Computed values

| compound | space group | theory | elastic Debye temperature θ_D [K] |
|---|---|---|---|
| BeBaSi | Pnma | DFT-r2SCAN | 251.7 |
| MgCdO2 | I-42d | DFT-r2SCAN | 352.6 |
| NaAgLiSb | P63mc | DFT-PBEsol | 223.2 |
| In3PAsSb | Imm2 | PET-MAD-S 1.6 (machine-learned potential) | 233.3 |
| AlLiTe2 | P-3m1 | DFT-PBEsol | 247.1 |
| Cd4SrO5 | I4/m | WC | 388.9 |
| Mg2ZnBN3 | P63/mmc | GAM | 564.0 |
| YTeCl | P4/nmm | DFT-PBEsol | 284.2 |
| PbTiScNaO6 | R3 | MACE-MPA-0 (machine-learned potential) | 458.8 |
| PdRbCsH2 | R3m | DFT-PBEsol | 118.1 |
| In3Ga2P5 | Imm2 | PET-MAD-S 1.6 (machine-learned potential) | 334.7 |
| AlTa2Zr3 | Cmmm | PET-MAD-S 1.6 (machine-learned potential) | 262.9 |